First-principles data

We ran HSE06 on a near-interface O vacancy in the nitrided SiO2/4H-SiC system on the polar (0001) and (000-1) faces (in amorphous SiO2, 5.5 Å from interface 1 (nitrided SiO2 on Si-face 4H-SiC(0001)), site bonded to 2 Si) (remark: one site in one model; one charge is only metastable; not converged with the cell's size; this method missed its lab check; includes rebonding) and found that its 1D configuration coordinate offset ΔQ, charge states +1/0 is 17.1 amu^½ Å.

When Co(CO)3(NO) on bare alpha-Al2O3(0001) (0.73 intact molecules per nm²) is calculated with RPBE-D3//r2SCAN+rVV10 (remark: not checked against measurements; a bond of the surface opens), the adsorption energy (negative if bound) is -0.70 eV.

When the aqueous cleavage of the Si-Si bond of Si(OH)3-SiH3 (a cluster model of silicon) by water (helped by H3PO4) (3 further explicit waters, etchant at 1 mol/L, associative path) is calculated with PBE0-D3(BJ)/SMD//B3LYP-D4 (remark: this method missed its lab check; the change with temperature is unreliable), the log10 of the pseudo-first-order Eyring rate constant per bond in s⁻¹ at 80 °C and 1 mol/L etchant is -3.2 and the log10 of the pseudo-first-order Eyring rate constant per bond in s⁻¹ at 160 °C and 1 mol/L etchant is -2.0.

When AlH2(Me-amd) adsorbed on Al/Sc-terminated Al3Sc(111) (Me-amd: N,N'-dimethylacetamidinate) is calculated with r2SCAN+rVV10//rev-vdW-DF2 (remark: the same calculation in rev-vdW-DF2 missed its lab check; some starts fell apart, so it may be short-lived), the adsorption energy E_ads (negative = bound) is -1.56 eV and the E_form using solid Al and CH4, NH3 and H2 gases as references is 3.19 eV.

When the N–P complex (N_Se–P_Se) in 2H-WSe2 (2H polytype, at the measured lattice, charge 0, atom: P with 3 W at 2.40 to 2.43 Å, part of the defect) is calculated with HSE06 ΔSCF on r2SCAN geometries (remark: such values missed their lab check, which had only other elements), the P 2p core-level binding energy shift relative to substitutional P on the Se site in charge state -1 is 0.45 eV.

We ran r2SCAN+rVV10 on the clean TiN(100) surface after uptake of 16.8 Cl atoms/nm² (0.71 nm² supercell) (remark: a rebuilt layer, which a real surface needn't reach; the slab may be too thin) and found that its WF is 6.25 eV and its ΔWF vs. unmodified surface is 3.45 eV.

We ran LC-ωPBE-D3(BJ)/SMD//B3LYP-D4 on the aqueous cleavage of the In-O bond of In(OH)2(H2O)-OZn(OH)(H2O)2 (a cluster model of an oxide of In, Ga, Zn or Sn, such as IGZO or ITO) by OH⁻ (3 further explicit waters, etchant at 1 mol/L, hydrolysis) (remark: this method missed its lab check; the change with temperature is unreliable; the metal has fewer neighbors than in many solids, so may react far more easily than its film; the metal may hold too few waters; ωB97M-V's barriers on metals are below measured ones; forms with a further bridge, which can be much lower, were left out) and found that its log10 of the pseudo-first-order Eyring rate constant per bond in s⁻¹ at 80 °C and 1 mol/L etchant is 7.4.

We ran r2SCAN-D4//ωB97X-D3(BJ) on dissociative electron capture by gaseous InCl2(NH2) to give InCl(NH2)⁻ and atomic chlorine (remark: not checked against measurements) and found that its reaction threshold energy from thermochemistry at 0 K is 1.31 eV.

When an In atom (neighbours O at 2.10, 2.12, 2.14, 2.24, 2.46 and 2.50 Å; nearest metal Zn at 3.05 Å; 4.4 Å from the defect) at an O vacancy (charge +1; the missing O was bonded to 1 In and 2 Zn; nearest metals Zn at 1.6 Å, Zn at 1.7 Å, Zn at 2.7 Å, In at 3.0 Å and In at 3.1 Å) in a-InGaZnO (In:Ga:Zn = 1:1:4) is calculated with HSE06 on r2SCAN geometries (remark: a learned potential made the glass; it may ionize in a larger cell; this form is never the stable one in HSE06), the atomic s spin population ρs in the PAW sphere is 0.001 electrons, the p-projected spin density integrated over the atomic PAW sphere is 0.000 electrons and the d contribution to the atomic spin moment inside the PAW sphere is 0.000 electrons.

When the reaction Co(iPr-dad)2(g) + 1/2 Si2H6(g) → CoSi(s) + 2 CH3CH(CH3)NCCHNC(CH3)CH3(g) + 7/2 H2(g) (iPr-dad: 1,4-diisopropyl-1,4-diazabutadiene) is calculated with ωB97M-V with measured sublimation enthalpies and rev-vdW-DF2's formation energy of the solid (remark: this method missed its lab check), the 298 K reaction enthalpy is 2.08 eV.

When an O atom (bonded to 2 Ga and 1 Zn; 2.82 Å from the defect) at interstitial H (charge -1; as a hydroxyl; nearest metals Ga at 2.4 Å, Ga at 2.4 Å, Ga at 2.5 Å, Ga at 2.5 Å and Ga at 2.6 Å) in amorphous Ga-Zn mixed oxide with a molar Ga-to-Zn ratio of 2:1 is calculated with r2SCAN (remark: such values missed their lab check; a learned potential made the glass; metals trap two of the electrons, and in HSE06 such forms are almost never as stable as charge +1), the ¹⁷O quadrupolar coupling constant C_Q is 5.10 MHz and the electric-field-gradient (EFG) asymmetry η is 0.61.

We ran PBEsol + Boltzmann transport with a constant mean free path on hexagonal VSi2 (geometry optimized at the r²SCAN level) (remark: not checked against measurements) and found that its transverse orbital magnetoresistance Δρ/ρ at Bλ = 100 T nm (averaged over three axes) is 0.84 %, its transverse orbital magnetoresistance Δρ/ρ at Bλ = 1000 T nm (averaged over three axes) is 34 %, its longitudinal orbital MR ratio [ρ(B) − ρ(0)]/ρ(0) at Bℓ = 100 T nm, three-axis mean is 0.47 % and its longitudinal orbital MR ratio [ρ(B) − ρ(0)]/ρ(0) at Bℓ = 1000 T nm, three-axis mean is 19 %.

We ran ωB97M-V//ωB97X-D3(BJ) on the gas-phase dissociation GeH2Me2⁺ → GeHMe2⁺ + H (remark: not checked against measurements) and found that its 0 K dissociation energy is 0.68 eV.

We ran scalar-relativistic r2SCAN on a neutral C atom interacting with a neutral Bi atom in vacuum (classical trajectories on the repulsive branch of the lowest potential curve found, at the stated c.m. energy) (remark: not checked against measurements) and found that its cross section for momentum transfer at an energy of 100 eV is 3.14 Å², its cross section for momentum transfer at an energy of 300 eV is 1.83 Å², its cross section for momentum transfer at an energy of 1000 eV is 0.901 Å² and its cross section for momentum transfer at an energy of 3000 eV is 0.415 Å².

We ran r2SCAN on a substrate-free layer, 0.22 nm thick, parallel to the (111) plane of Rh [Fm-3m, no. 225] (thickness 1 ML, temperature 300 K, current direction [10-1]) (remark: not checked against measurements; magnetic here, unlike the bulk, perhaps spuriously) and found that its ballistic conductance per unit width for a Fermi level shift of -0.2 eV is 9.12 G₀/nm, its ballistic conductance per unit width for a Fermi level shift of -0.1 eV is 9.14 G₀/nm, its ballistic conductance per unit width for a Fermi level shift of +0.1 eV is 9.26 G₀/nm and its ballistic conductance per unit width for a Fermi level shift of +0.2 eV is 9.11 G₀/nm.

When gaseous Ti(NH2)(NMe2) (name: amido(dimethylamido)titanium) is calculated with binary-encounter-Bethe (BEB) theory on Hartree-Fock orbitals with an ωB97M-V threshold (remark: not checked against measurements; Hartree-Fock's electronic state may differ from DFT's; a structure keeps a stray imaginary mode), the peak electron-impact total ionization cross section (TICS) is 14.6 Å² and the peak position of the electron-impact ionization cross section is 74 eV.

When an In atom (bonded to 5 O; 2.96 Å from the defect) at an O vacancy holding one H (charge +1; as H on metal; the missing O was bonded to 4 In; nearest metals In at 2.0 Å, In at 2.5 Å, In at 2.6 Å, In at 3.0 Å and In at 3.7 Å) in In2O3 (amorphous) is calculated with HSE06 on r2SCAN geometries (remark: such values missed their lab check, which had only other elements; a learned potential made the glass), the ¹¹⁵In C_Q is 321 MHz.

When a neutral F atom interacting with a neutral Pb atom in vacuum (classical trajectories on the repulsive branch of the lowest potential curve found, at the stated c.m. energy) is calculated with scalar-relativistic MP2 (remark: not checked against measurements), the cross section for momentum transfer at an energy of 100 eV is 3.51 Å², the cross section for momentum transfer at an energy of 300 eV is 2.14 Å², the cross section for momentum transfer at an energy of 1000 eV is 1.10 Å² and the cross section for momentum transfer at an energy of 3000 eV is 0.535 Å².

We ran HSE06 on Fe replacing Ga (Fe_Ga) in ZnInGaO4 [R3m, no. 160] (ordered host lattice, charge-neutral defect, N↑ − N↓ = 5) and found that its Fe–O distance to the 3 nearest O neighbors is 1.93 Å, its harmonic iron–oxygen stretch constant for the 3 closest oxygen atoms is 7.5 eV/Å², its 4th to 5th shortest Fe–O interatomic distance is 2.00 Å and its radial spring constant between iron and the 4th to 5th closest oxygen atoms is 4.2 eV/Å².

We ran r2SCAN-D4//ωB97X-D3(BJ) on the gas-phase dissociative ionization e⁻ + CF3COMe → CH3C(O)CF2 + F⁺ + 2 e⁻ (parent molecule: 1,1,1-trifluoroacetone) and found that its reaction threshold energy from thermochemistry at 0 K is 22.25 eV.

When the reaction O-[C3H7Cl2Si]* + Hf(NMe2)4 → O-Hf(NMe2)3* + [C3H7Cl2Si]NMe2* (Hf(NMe2)4 = tetrakis(dimethylamido)hafnium) at a full inhibitor layer of trichloro(propyl)silane (bound by Si(nPr)Cl3 + H* → SiC3H7Cl2* + HCl; 2.5 per nm²), less one molecule per cell, on amorphous HfO2 with 6.7 OH per nm² (1.19 nm² cell) is calculated with r2SCAN+rVV10 (remark: an unconfirmed saddle; one patch of a glass that a learned potential made), the Bader charge on the reacting O atom in the transition state is -1.55 e, the Bader charge on the reacting Si atom in the transition state is 2.99 e, the Bader charge on the reacting Hf atom in the transition state is 2.40 e and the Bader charge on the reacting N atom in the transition state is -1.22 e.

When the reaction Si3H8* → SiH3SiH2* + SiH3* on Si-terminated C54-TiSi2(111) precovered with 8.8 Si per nm² (supercell area of 1.36 nm²) is calculated with harmonic transition-state theory on rev-vdW-DF2 (remark: this method missed its lab check on clean surfaces' barriers), the log10(kf/s⁻¹) at 200 °C is 3.1, the log10(kf/s⁻¹) at 300 °C is 4.7, the log10(kf/s⁻¹) at 400 °C is 5.8, the 300 °C reverse rate constant per site at unit coverages, log10(k/s⁻¹) is -2.9 and the reactive sticking coefficient at 300 °C (log10) is -7.7.

When bis(ethylcyclopentadienyl)ruthenium adsorbed on a full inhibitor layer of HCOOH (bound by HCOOH + NH2* → CHO2* + NH3; 4.3 per nm²), less one molecule per cell, on amorphous Si3N4 with 4.3 NH2 and 4.3 NH per nm² (1.16 nm² cell) is calculated with transition-state theory on optB88-vdW//r2SCAN+rVV10 (remark: not checked against measurements; crowded by its periodic images; one patch of a glass that a learned potential made; the slab has a lower form; with estimated vibrations), the molecular desorption activation energy from the local Arrhenius slope at 250 °C is 1.15 eV, the log10(k_des/s⁻¹) for molecular desorption at 150 °C is 4.5, the log10(k_des/s⁻¹) for molecular desorption at 250 °C is 7.1 and the log10(k_des/s⁻¹) for molecular desorption at 350 °C is 8.9.

When thermally activated (plasma-free) ALD of Al3Ta on Al3Ta(110) with Al termination, half-cycles in the order TaF5, Al(CH3)3 (doses: 10 Pa for 2 s then 100 Pa for 10 s, with 5 s purges) is calculated with a mean-field microkinetic model on r2SCAN+rVV10//rev-vdW-DF2 (worse than guessing on published processes) (remark: this model missed its lab check; saturation is unsure, as dense layers rebuild the surface; self-limited growth, off the film's composition, with solid TaC favoured; the amount may depend on the film's assumed reach; the outcome rests on a by-product's vapour pressure, which is very unsure), the net areal density of Al atoms added per cycle at 300 °C is 4.4 atoms/nm² and the net areal density of Ta atoms added per cycle at 300 °C is 3.1 atoms/nm².